With rev-vdW-DF2, we obtain for the reaction Rh(EtCp)(chd)(g) + 17/2 H2(g) → Rh(s) + C6H6(g) + 7 CH4(g) (chd: 1,3-cyclohexadiene) (remark: this method missed its lab check, putting depositions too far uphill) an electronic reaction energy of -7.35 eV, a reaction free energy with each gas at 1 bar (200 °C) of -5.87 eV, a reaction free energy with each gas at 1 bar (300 °C) of -5.81 eV and a reaction free energy with each gas at 1 bar (400 °C) of -5.71 eV.